Q: What does r2SCAN give for CaAu2HfO4 (P2/m)?
A: The shear modulus is 36 GPa and the Young's modulus is 99 GPa.

Task: estimate the r2SCAN+rVV10 result for CsAlO2 (Fd-3m).
Answer: shear modulus 53 GPa and Young's modulus 137 GPa

Q: What does r2SCAN give for monoclinic Mo2O12Y5 (C2/m)?
A: The shear modulus is 78 GPa and the Young's modulus is 203 GPa.

Q: What does r2SCAN give for NbGaGe (Cmcm)?
A: The shear modulus is 96 GPa and the Young's modulus is 236 GPa.